Calculated properties

According to DFT (PBEsol), monoclinic ordered Ba0.5Ca0.5TiO3 in No. 6 (at 4 GPa) has a hole mass (harmonic mean over directions) of 1.162 m_e. At the DFT (PBEsol) level, tetragonal KTcO4 in No. 88 (at 3 GPa) shows a hole mass (harmonic mean over directions) of 3.736 m_e. At the DFT (PBEsol) level, rhombohedral GaAlS3 in No. 167 shows a hole mass (harmonic mean over directions) of 0.352 m_e. At the DFT-LDA level, tetragonal KNaHI in No. 99 (remark: doubtful) shows a hole mass (harmonic mean over directions) of 1.940 m_e. According to DFT (PBE), ilmenite-type ZnGeO3 in No. 148 (+2% uniaxial strain along [1-100]) (remark: doubtful) has a hole mass (harmonic mean over directions) of 2.788 m_e. At the DFT (PBEsol) level, tetragonal TiWO5 in No. 107 (remark: doubtful) shows a hole mass (harmonic mean over directions) of 1.449 m_e. According to mBJ, tetragonal KLaGeO4 in No. 129 (remark: doubtful) has a hole mass (harmonic mean over directions) of 3.304 m_e. According to AM05, orthorhombic Sc2AlN3 in No. 71 (+3% biaxial strain in the (001) plane) has a hole mass (harmonic mean over directions) of 0.427 m_e. According to GLLB-SC, orthorhombic Na2Si2O5 in No. 37 (remark: doubtful) has a hole mass (harmonic mean over directions) of 4.670 m_e. At the GFN1-xTB (tight binding) level, GeSi3 in P3m1 (+2.4% biaxial strain in the (0001) plane) shows a hole mass (harmonic mean over directions) of 0.299 m_e, an energy relative to the unstrained cell of 13.31 meV/atom and a mean in-plane stress, positive in tension of 3.745 GPa. At the DFT (PBEsol) level, monoclinic CuGaSSe in No. 9 (at 8 GPa) shows a hole mass (harmonic mean over directions) of 0.270 m_e. At the DFT-LDA level, MgPb3S2Se2 in Cm shows a hole mass (harmonic mean over directions) of 0.187 m_e. At the LAK level, monoclinic La2LuAlO6 in No. 12 shows a hole mass (harmonic mean over directions) of 1.408 m_e. At the DFT (PBE) level, tetragonal In2Te5 in No. 87 shows a hole mass (harmonic mean over directions) of 0.454 m_e. At the DFT (PBE) level, hexagonal Ca3ReH7 in No. 194 (remark: doubtful) shows a hole mass (harmonic mean over directions) of 1.951 m_e. At the DFT (PBEsol) level, a sheet of ZrTiSn2Se8 shows a hole mass (harmonic mean over directions) of 0.626 m_e.